alpha-quartz SiO2 in P3121, (0001) surface, 7.3 Å film by DFT (LDA) (remark: doubtful: it includes the strain energy of another functional's geometry) → surface energy per unit area 2.54 J m⁻² [lab value: SiO2 (quartz, P3121): mean surface energy 0.78 J/m² (powder)]
trigonal InBP2 (11-20) in No. 156, 5.4 Å film by DFT-PBEsol → surface energy per unit area 0.36 J m⁻²
rhombohedral B2NP (11-20) in No. 160, 7.2 Å film by DFT (LDA) (remark: doubtful: it includes the strain energy of another functional's geometry) → surface energy per unit area 0.91 J m⁻²
rhombohedral RuIrSi4 (11-20) in No. 166, 5.7 Å film by DFT-PBEsol → surface energy per unit area 1.57 J m⁻²
rhombohedral CdBe4S3Se2 (11-20) in No. 160, 3.6 Å film by r²SCAN+D4 (remark: doubtful: it includes the strain energy of another functional's geometry) → surface energy per unit area 0.40 J m⁻²
TiNbO4 in Cmmm, (100) surface, 13.4 Å film by optB88-vdW (remark: doubtful: it includes the strain energy of another functional's geometry) → surface energy per unit area 0.95 J m⁻²
WC-type NbN in P-6m2, (11-20) surface, 5.9 Å film by DFT-PBE (remark: doubtful: it includes the strain energy of another functional's geometry) → surface energy per unit area 3.00 J m⁻²
TaC in P63mc, (11-20) surface, 3.4 Å film by DFT-PBEsol (remark: doubtful: it includes the strain energy of another functional's geometry) → surface energy per unit area 2.49 J m⁻² [lab value: TaC (phase not stated): mean surface energy 1.29 J/m² (1373 K)]
PtNiGeSi in P21/m, (010) surface, 3.5 Å film by DFT-PBEsol → surface energy per unit area 1.31 J m⁻²
wurtzite InAs in P63mc, (11-20) surface, 4.4 Å film by SevenNet-l3i5 (machine-learned potential) → surface energy per unit area 0.37 J m⁻² [lab value: InAs (F-43m): surface energy 0.43 J/m² (single crystal, (110) face, indentation)]
orthorhombic TiO2 (0 0 1) in No. 62, 18.0 Å film by optB88-vdW (remark: doubtful: it includes the strain energy of another functional's geometry) → surface energy per unit area 0.82 J m⁻² [lab value: TiO2 (rutile, P42/mnm): mean surface energy 2.2 J/m² (surface enthalpy)]
orthorhombic BaBiO2Cl (1 0 0) in No. 63, 8.7 Å film by DFT-PBE (remark: doubtful: it includes the strain energy of another functional's geometry) → surface energy per unit area 0.89 J m⁻²
tetragonal Hf2Ag (0 0 1) in No. 139, 11.8 Å film by DFT-PBEsol → surface energy per unit area 2.98 J m⁻²
orthorhombic FeCo3B2 (1 1 0) in No. 42, 3.6 Å film by DFT-r2SCAN (remark: doubtful: it includes the strain energy of another functional's geometry) → surface energy per unit area 2.57 J m⁻²
NaCl-type TlBr (0 0 1), 6.8 Å film by DFT-PBE → surface energy per unit area 0.05 J m⁻²
3C-Ag (1 1 1), 11.7 Å film by r²SCAN+SOC → surface energy per unit area 0.91 J m⁻² [lab value: Ag (Fm-3m): mean surface energy 1.13 J/m² (solid-vapor interface)]
trigonal GeSiCSn (11-20) in No. 156, 7.4 Å film by DFT-PBE → surface energy per unit area 0.81 J m⁻²
antifluorite K2O (1 1 0), 4.5 Å film by PBE+D3(BJ) (remark: doubtful: it includes the strain energy of another functional's geometry) → surface energy per unit area 0.45 J m⁻²
B2 RuAl (1 1 0), 4.2 Å film by DFT (LDA) (remark: doubtful: it includes the strain energy of another functional's geometry) → surface energy per unit area 2.80 J m⁻²
cinnabar-type HgSe (10-10), 6.2 Å film by r²SCAN+rVV10 (remark: doubtful: it includes the strain energy of another functional's geometry) → surface energy per unit area 0.45 J m⁻²
orthorhombic NbMo (1 0 0) in No. 65, 8.0 Å film by AM05 (remark: doubtful: it includes the strain energy of another functional's geometry) → surface energy per unit area 3.40 J m⁻²
tetragonal Ni2CuZn3 (1 1 0) in No. 123, 5.7 Å film by DFT-PBEsol → surface energy per unit area 1.72 J m⁻²
Cu2GeTe3 in Imm2, (100) surface, 4.3 Å film by rev-vdW-DF2 (remark: doubtful: it includes the strain energy of another functional's geometry) → surface energy per unit area 0.39 J m⁻²
Ag2Se in P212121, (100) surface, 4.5 Å film by DFT-PBEsol → surface energy per unit area 0.34 J m⁻²
tetragonal In2GaSb3 (1 0 0) in No. 119, 9.0 Å film by DFT (LDA) (remark: doubtful: it includes the strain energy of another functional's geometry) → surface energy per unit area 0.58 J m⁻²
orthorhombic TiTaSi4 (1 1 0) in No. 22, 8.3 Å film by DFT-PBEsol (remark: doubtful: it includes the strain energy of another functional's geometry) → surface energy per unit area 2.69 J m⁻²
monoclinic Ge5S2Te3 (0 1 0) in No. 8, 6.0 Å film by PET-OMAD-S (machine-learned potential) → surface energy per unit area 0.48 J m⁻²
cubic AcH2 (1 1 1) in No. 225, 13.5 Å film by DFT-r2SCAN → surface energy per unit area 0.63 J m⁻²
rhombohedral Hg4ZnSe5 (11-20) in No. 160, 6.5 Å film by revTPSS (remark: doubtful: it includes the strain energy of another functional's geometry) → surface energy per unit area 0.16 J m⁻²
hexagonal MgS (10-10) in No. 186, 3.4 Å film by DFT-PBEsol (remark: doubtful: it includes the strain energy of another functional's geometry) → surface energy per unit area 0.55 J m⁻²
tetragonal HfZrO4 (1 1 0) in No. 88, 5.4 Å film by MACE-MPA-0 (machine-learned potential) → surface energy per unit area 1.47 J m⁻²
TaVO5 in Pmn21, (100) surface, 9.4 Å film by DFT-PBEsol (remark: doubtful: it includes the strain energy of another functional's geometry) → surface energy per unit area 0.72 J m⁻²